Computed values

| formula | space group | system | method | result |
|---|---|---|---|---|
| BaNb8O14 | #55 | T/K = 600 | DFT (r2SCAN) | median free path of the heat carriers 29 nm; median group velocity of heat-carrying phonons 3.6 km s⁻¹; median relaxation time τ of the heat carriers 7.7 ps |
| Cr4SiSe8 | #216 | - | DFT (r2SCAN) | Cr RMS displacement per axis at 0 K 0.044 angstrom; Si RMS displacement per axis at 0 K 0.048 angstrom; Se RMS displacement per axis at 0 K 0.041 angstrom |
| ZnInGaSe2S2 | #5 | - | DFT (r2SCAN) | nearest-neighbour Ga–S distance 2.30 angstrom; nearest-neighbour Zn–S distance 2.34 angstrom; nearest-neighbour Ga–Se distance 2.41 angstrom; nearest-neighbour In–S distance 2.49 angstrom |
| Na2Cu2Si4O11 | #2 | T/K = 300 | DFT (r2SCAN) | median free path of the heat carriers 8.9 nm; median group velocity of heat-carrying phonons 3.0 km s⁻¹; median relaxation time τ of the heat carriers 2.8 ps |